Simulation summary

compound, system, theory, remark, result
"adsorbed HCN on tetragonal WSi2(112) (Si termination, 12.1 N/nm² preadsorbed)", supercell area of 1.24 nm², RPBE//rev-vdW-DF2, the same calculation in rev-vdW-DF2 missed its lab check on clean surfaces; the surface itself rearranges; the layer rearranges into a lower form than its reference; the layer has a lower arrangement that the search missed; may include a further rebuilding of the surface, adsorption energy E_ads (negative = bound) -1.41 eV
"N2H4 adsorbed on hydroxylated monoclinic HfO2(-111), with 2.3 terminal OH, 2.3 bridging OH and 2.3 H2O per nm²", "coverage 0.76 per nm², intact", RPBE-D3//r²SCAN+rVV10, not checked against measurements, adsorption energy (negative if bound) -1.26 eV